First-principles data

Compound & Space group & Case & Method & Remark & Result & measured \\
\hline
LiBrF₄ & I4̄ & sulfur at the bromine position (S_Br), 25% S substitution & HSEsol & - & calculated max. energy gap near EF 3.428 eV; calculated gap between the highest occupied and lowest unoccupied levels 3.428 eV; net spin magnetic moment per cell 1 μ_B; largest local spin magnetic moment μ_spin 0.433 μ_B & - \\
ScSi₂TaO₈ & I4̄ & - & TASK & - & calculated max. energy gap near EF 4.650 eV; calculated gap between the highest occupied and lowest unoccupied levels 4.650 eV & - \\
SnSb4Te7 & P-3m1 & Ge substituting for Sb (site 1 of 2), 1 in 12 & r2SCAN+rVV10 & - & calculated max. energy gap near EF 0.248 eV; calculated gap between the highest occupied and lowest unoccupied levels 0.000 eV & - \\
Al₃GaIn₄N₈ & Cm & - & PBE0 & - & calculated max. energy gap near EF 2.658 eV; calculated gap between the highest occupied and lowest unoccupied levels 2.658 eV & - \\
SrLi₂SiO₄ & I4̄2m & - & DD-r2SCANH & - & calculated max. energy gap near EF 8.767 eV; calculated gap between the highest occupied and lowest unoccupied levels 8.767 eV & - \\
Zn₇S₅Se₂ & Imm2 & neutral sulfur vacancy defect (Vac_S) (site 3 of 3), 28-atom supercell & HSE06 & - & calculated max. energy gap near EF 2.578 eV; calculated gap between the highest occupied and lowest unoccupied levels 2.578 eV & - \\
CdHg2Zn3S6 & P3m1 & - & DD-PBE0 & - & calculated max. energy gap near EF 1.387 eV; calculated gap between the highest occupied and lowest unoccupied levels 1.387 eV & - \\
TaScPb₂O₆ & Pmm2 & chlorine at the oxygen position (Cl_O) (site 3 of 5), 8.33% Cl substitution & HSE06 & - & calculated max. energy gap near EF 3.443 eV; calculated gap between the highest occupied and lowest unoccupied levels 0.000 eV & - \\
Zn₆Cd₂S₅Te₃ & P3m1 & neutral sulfur-on-tellurium antisite defect (S_Te) (site 1 of 3), 48-atom supercell & HSE12s & - & calculated max. energy gap near EF 0.578 eV; calculated gap between the highest occupied and lowest unoccupied levels 0.578 eV & - \\
BeNaP & P6̄m2 & aluminum at the beryllium position (Al_Be), 12.5% Al substitution & HSE06 & - & calculated max. energy gap near EF 0.937 eV; calculated gap between the highest occupied and lowest unoccupied levels 0.000 eV & - \\
ZnBaS₂O₈ & P3̄ & neutral sulfur interstitial (Sᵢ), 36-atom supercell & PBEsol+U & - & calculated max. energy gap near EF 3.346 eV; calculated gap between the highest occupied and lowest unoccupied levels 3.346 eV & - \\
Cd₂BaK₂Te₄ & P1̄ & mercury at the cadmium position (Hg_Cd), 1 out of 6 & r2SCAN+D4 & - & calculated max. energy gap near EF 1.390 eV; calculated gap between the highest occupied and lowest unoccupied levels 1.390 eV & - \\
Zr₂Hf₃S₆Se₄ & P3m1 & neutral interstitial oxygen atom (Oᵢ), 45-atom supercell & HSE06+D3(BJ) & - & calculated max. energy gap near EF 0.733 eV; calculated gap between the highest occupied and lowest unoccupied levels 0.733 eV & - \\
V₂CaO₆ & C2/m & selenium at the oxygen position (Se_O) (site 1 of 3), 1 out of 36 & DD-r2SCANH & - & calculated max. energy gap near EF 3.791 eV; calculated gap between the highest occupied and lowest unoccupied levels 3.791 eV & - \\
CuY₃SiS₇ & P6₃ & - & r2SCAN & - & calculated max. energy gap near EF 2.061 eV; calculated gap between the highest occupied and lowest unoccupied levels 2.061 eV & - \\
Mg₂Si₂PAs₃ & C2 & selenium at the phosphorus position (Se_P), 1 out of 4 & HSE06 & - & calculated max. energy gap near EF 1.603 eV; calculated gap between the highest occupied and lowest unoccupied levels 0.000 eV & - \\
Cd₅MgS₆ & R3 & neutral interstitial fluorine atom (Fᵢ), 24-atom supercell & HSE06 & - & calculated max. energy gap near EF 2.525 eV; calculated gap between the highest occupied and lowest unoccupied levels 0.000 eV & - \\
Cd₄SSe₃ & Amm2 & neutral cadmium vacancy defect (Vac_Cd) (next to 2 S and 2 Se), 32-atom supercell & HSE06 & - & calculated max. energy gap near EF 1.730 eV; calculated gap between the highest occupied and lowest unoccupied levels 0.000 eV & - \\
orthorhombic CaF₂ & - & tungsten at the calcium position (W_Ca), 1 out of 8 & HSE06 & - & calculated max. energy gap near EF 5.011 eV; calculated gap between the highest occupied and lowest unoccupied levels 3.204 eV; net spin magnetic moment per cell 4 μ_B; largest local spin magnetic moment μ_spin 3.012 μ_B & undoped CaF2 (Fm-3m): band gap = 12.5 eV \\
β-KSiH₃ & - & neutral silicon vacancy defect (Vac_Si), 40-atom supercell & evGW0@r2SCAN & - & calculated max. energy gap near EF 3.705 eV; calculated gap between the highest occupied and lowest unoccupied levels 3.705 eV & - \\
Li2CoGeS4 & Pc & neutral S interstitial, 32-atom cell & HSE06 & - & calculated max. energy gap near EF 2.443 eV; calculated gap between the highest occupied and lowest unoccupied levels 2.443 eV; net spin magnetic moment per cell 10 μ_B; largest local spin magnetic moment μ_spin 2.543 μ_B & - \\
GaIn₂Sc₂N₅ & R3m & - & PBEsol & - & calculated max. energy gap near EF 1.666 eV; calculated gap between the highest occupied and lowest unoccupied levels 1.666 eV & - \\
BaSrTe2 & R3m & As substituting for Te (site 2 of 2), 1 in 14 & PBEsol & doubtful: the moment doesn't fit the electron count, so bands are partly filled on this k-mesh & calculated max. energy gap near EF 1.434 eV; calculated gap between the highest occupied and lowest unoccupied levels 0.000 eV & - \\
CaSrSSe & R3m & neutral strontium vacancy defect (Vac_Sr), 28-atom supercell & DD-r2SCANH & - & calculated max. energy gap near EF 3.066 eV; calculated gap between the highest occupied and lowest unoccupied levels 0.676 eV; net spin magnetic moment per cell 1.999 μ_B; largest local spin magnetic moment μ_spin 0.328 μ_B & - \\